[RPBE] Si diffusion along the Σ11 (332)[1-10] symmetric tilt grain boundary in fcc Al (remark: the same calculation in r2SCAN missed its lab check): migration barrier of the pair of substitutional Si and a vacancy on Al sites (along [1-10]) = 0.50 eV, migration barrier of the pair of substitutional Si and a vacancy on Al sites (along [11-3]) = 0.70 eV, migration barrier of the Si interstitial or interstitialcy (along [1-10]) = 0.43 eV, migration barrier of the Si interstitial or interstitialcy (along [11-3]) = 1.02 eV